- (210) orthorhombic TiCuSi surface (space group Pnma): RPBE adsorption energy of CO calculated with the RPBE functional -1.00 eV
- (112) tetragonal ZrCu6Si2 surface (space group P4/mmm): RPBE adsorption energy of CO calculated with the RPBE functional -0.86 eV, adsorption energy of COOH calculated with the RPBE functional -0.81 eV, CO adsorption energy minus COOH adsorption energy using the RPBE functional -0.06 eV
- (100) monoclinic Ti3V3Ge5 surface (space group C2/m): RPBE adsorption energy of CO calculated with the RPBE functional -2.22 eV
- (100) tetragonal YPd5Ga2 surface (space group I4/mmm): RPBE adsorption energy of CO calculated with the RPBE functional -0.98 eV
- NaPb2Se3 (space group Immm), (103) surface: RPBE (remark: relaxed again to a volume 10% larger than its try's) adsorption energy of CO calculated with the RPBE functional -0.09 eV
- (131) orthorhombic V3Mo2B6 surface (space group Cmmm): RPBE adsorption energy of CO calculated with the RPBE functional -1.408 eV
- (110) cubic Nb3W5 surface (space group Im-3m): RPBE adsorption energy of CO calculated with the RPBE functional -1.869 eV
- (11-20) rhombohedral ScNbNi2Sn2 surface (space group R3m), slab: large: RPBE adsorption energy of CO calculated with the RPBE functional -1.98 eV
- (110) tetragonal TaAs surface (space group I41md): RPBE adsorption energy of CO calculated with the RPBE functional -1.462 eV
- ScNbNi6 (space group Pmm2): RPBE (remark: −1.95 eV and −1.72 eV on other faces) adsorption energy of CO calculated with the RPBE functional -1.62 eV
- (110) tetragonal ZrTaOs surface (space group P4/nmm): RPBE adsorption energy of CO calculated with the RPBE functional -3.16 eV
- (010) orthorhombic Li4GaGe surface (space group Amm2): RPBE adsorption energy of CO calculated with the RPBE functional -0.64 eV